Formula & Case & Method & Remark & In 1s XPS binding energy shift (initial-state approximation) referenced to the mean of all In sites in the defect-free film [eV] & In 1s binding energy shift without final-state effects, relative to the same atom in the absence of the defect [eV] \\
\hline
amorphous 4:1:1 indium-gallium-zinc oxide & In atom (bonded to 6 O; 2.92 Å from the defect) at an O vacancy with one H 2.6 Å away (charge -1; as H on metal; the missing O was bonded to 3 In and 1 Zn; the metals nearest to the vacant site are Ga at 1.7 Å, In at 1.7 Å, In at 2.5 Å, In at 2.9 Å and Zn at 3.2 Å) & r²SCAN & not checked against measurements; a learned potential made the glass; metals trap two of the electrons, and in HSE06 such forms are almost never as stable as charge +1; without the cell's charged background, about 0.2 eV higher per unit of positive charge; with the core hole its sign may differ & -0.02 & -0.14 \\
amorphous In-Ga oxide (In:Ga = 3:1) & In atom (with a share of the trapped electrons; neighbours O at 2.16, 2.18, 2.25, 2.44 and 2.52 Å; nearest metal In at 3.24 Å; 2.05 Å from the defect) at an O vacancy (charge 0; the missing O was bonded to 4 In; nearest metals In at 1.8 Å, In at 2.0 Å, In at 2.4 Å, In at 2.6 Å and In at 3.3 Å) & r²SCAN & not checked against measurements; a learned potential made the glass; it may ionize in a larger cell; with the core hole its sign may differ & 0.69 & 0.23 \\
amorphous 5:1:3 indium-gallium-zinc oxide & In atom (bonded to 5 O; 2.64 Å from the defect) at an O vacancy holding two H (charge +2; as one H on metal and a hydroxyl; the missing O was bonded to 2 In and 2 Zn; nearest metals In at 1.9 Å, Zn at 2.1 Å, Zn at 2.2 Å, In at 2.6 Å and Zn at 3.7 Å) & r²SCAN & not checked against measurements; a learned potential made the glass; without the cell's charged background, about 0.2 eV higher per unit of positive charge; with the core hole its sign may differ & 0.50 & 0.12 \\
amorphous In-Ga-Zn oxide (In:Ga:Zn = 3:2:1) & In atom (neighbours O at 2.04, 2.10, 2.10, 2.12, 2.37 and 2.50 Å; nearest metal Zn at 3.05 Å; 2.33 Å from the defect) at interstitial H (charge +1; as a hydroxyl; nearest metals In at 2.3 Å, In at 2.5 Å, In at 2.6 Å, Zn at 2.7 Å and In at 2.8 Å) & r²SCAN & not checked against measurements; a learned potential made the glass; without the cell's charged background, about 0.2 eV higher per unit of positive charge; with the core hole its sign may differ & 0.28 & 0.51 \\
amorphous In-Zn-O with In:Zn = 2:1 & In atom (neighbours O at 2.03, 2.06, 2.09 and 2.10 Å; nearest metal Zn at 2.94 Å; 3.07 Å from the defect) at interstitial H (charge +1; as a hydroxyl; nearest metals In at 2.6 Å, In at 2.7 Å, In at 3.0 Å, In at 3.1 Å and In at 3.1 Å) & r²SCAN & not checked against measurements; a learned potential made the glass; includes a lasting rearrangement of the glass; without the cell's charged background, about 0.2 eV higher per unit of positive charge; with the core hole its sign may differ & -0.07 & 0.35 \\
amorphous In-Ga oxide (In:Ga = 1:2) & In atom (bonded to 5 O; to 6 O without the defect; 3.64 Å from the defect) at an O vacancy (charge 0; the missing O was bonded to 1 In and 2 Ga; nearest metals Ga at 1.7 Å, In at 1.8 Å, Ga at 2.4 Å, Ga at 3.4 Å and Ga at 3.4 Å) & r²SCAN & not checked against measurements; a learned potential made the glass; it may ionize in a larger cell; with the core hole its sign may differ & 0.61 & 0.04 \\
In$_{2}$O$_{3}$ in the amorphous phase & In atom (bonded to 6 O; 2.34 Å from the defect) at interstitial H (charge -1; as a hydroxyl; nearest metals In at 2.3 Å, In at 2.7 Å, In at 2.7 Å, In at 2.8 Å and In at 3.1 Å) & r²SCAN & not checked against measurements; a learned potential made the glass; it may ionize in a larger cell; metals trap two of the electrons, and in HSE06 such forms are almost never as stable as charge +1; includes a lasting rearrangement of the glass; without the cell's charged background, about 0.2 eV higher per unit of positive charge; with the core hole its sign may differ & 0.26 & -0.11 \\
amorphous In-Zn-O with In:Zn = 5:1 & In atom (bonded to 5 O; to 4 O without the defect; 2.85 Å from the defect) at an O vacancy (charge +2; the missing O was bonded to 4 In; nearest metals In at 2.3 Å, In at 2.7 Å, In at 2.7 Å, In at 2.9 Å and In at 3.5 Å) & r²SCAN & not checked against measurements; a learned potential made the glass; includes a lasting rearrangement of the glass; without the cell's charged background, about 0.2 eV higher per unit of positive charge; with the core hole its sign may differ & 0.24 & -0.11 \\